DFT results

Q: What does HSE06 ΔSCF on r2SCAN geometries give for Hf on the Zr site adjacent to Ca on the Zr site in monoclinic ZrO2 in P2_1/c (charge -2, atom: Ca with 7 O at 2.21 to 2.41 Å, part of the defect) (remark: such values missed their lab check, which had only other elements)?
A: The Ca 2p core-level binding energy shift relative to substitutional Ca on the Zr site in charge state -2 is 0.02 eV.